Calculated properties

Crystal; Symmetry; System; Theory; Remark; Result
Rb2PdTe2 (rubidium palladium telluride); Immm; at 300 K; r²SCAN+rVV10; -; "lattice thermal conductivity (k_L) 1.7 W m⁻¹ K⁻¹; κ_L (isotopically pure) 1.7 W m⁻¹ K⁻¹; lattice contribution to the thermal conductivity with 100 nm grains 1.3 W m⁻¹ K⁻¹; lattice thermal diffusivity 1.5 mm²/s; constant-volume heat capacity 1.17 MJ/(m³ K); heat-capacity-weighted anharmonic phonon linewidth as a percentage of frequency 2.7"
Ba2Ca(PO4)2; C2/m; holes; r²SCAN+SOC; The holes are so heavy that they may hop rather than move in bands, which the calculation assumes; "Seebeck coefficient at 900 K and a carrier concentration of 1e+18 cm⁻³ 843 uV/K; Seebeck coefficient at 900 K and a carrier concentration of 1e+19 cm⁻³ 645 uV/K; Seebeck coefficient at 900 K and a carrier concentration of 1e+20 cm⁻³ 446 uV/K; Seebeck coefficient at 900 K and a carrier concentration of 1e+21 cm⁻³ 249 uV/K"
Ba2Sn intermetallic; Pnma; -; r²SCAN+SOC; The undoped crystal's own electrons and holes change the coefficient by 10 μV/K or more up to 10¹⁹ per cm³ at 600 K and up to 10²⁰ at 900 K, and the second set's often at heavier doping and lower temperature too. Those values, of which some even have their sign reversed, hang on the gap, and on giving electrons and holes the same relaxation time. r2SCAN usually makes a gap too narrow. HSE06 gives these bands a gap of 0.38 eV; "300 K thermoelectric power (TEP) without doping -27 uV/K; 600 K thermoelectric power (TEP) without doping -39 uV/K; 900 K thermoelectric power (TEP) without doping -75 uV/K"
ordered MnGa0.5Al0.5; Pmmm; -; GGA-PBEsol; -; electron-phonon resistivity at 300 K 16.0 uOhm cm
SrZnSbF; P4/nmm; -; r²SCAN; -; "298 K rms displacement ⟨u_c²⟩^(1/2) of strontium atoms 0.129 Å; u_rms of Sr perpendicular to c at 298 K 0.105 Å; 298 K rms displacement ⟨u_c²⟩^(1/2) of zinc atoms 0.144 Å; u_rms of Zn perpendicular to c at 298 K 0.126 Å; 298 K rms displacement ⟨u_c²⟩^(1/2) of antimony atoms 0.120 Å; u_rms of Sb perpendicular to c at 298 K 0.110 Å"
HfTi2Pt4Sb4; I-42m; -; r²SCAN; -; "upper limit of the phonon spectrum 267 cm⁻¹; first moment of the normalized phonon density of states 153 cm⁻¹; T_D derived from the average phonon frequency 293 K; largest phonon band gap 17 cm⁻¹; zero-point energy correction 28.4 meV/atom; c_V(298 K) 0.169 J/g·K"
Ag2P2O5F2; C2/c; conduction electrons; HSE06+SOC; -; "Seebeck coefficient at 900 K and a carrier concentration of 1e+18 cm⁻³ -546 uV/K; Seebeck coefficient at 900 K and a carrier concentration of 1e+19 cm⁻³ -350 uV/K; Seebeck coefficient at 900 K and a carrier concentration of 1e+20 cm⁻³ -165 uV/K"
M'-yttrium tantalate; -; at 300 K; r²SCAN; -; "lattice thermal conductivity (k_L) 6.5 W m⁻¹ K⁻¹; κ_L (isotopically pure) 6.5 W m⁻¹ K⁻¹; lattice contribution to the thermal conductivity with 100 nm grains 4.7 W m⁻¹ K⁻¹; lattice thermal diffusivity 2.6 mm²/s; constant-volume heat capacity 2.56 MJ/(m³ K); heat-capacity-weighted anharmonic phonon linewidth as a percentage of frequency 1.9"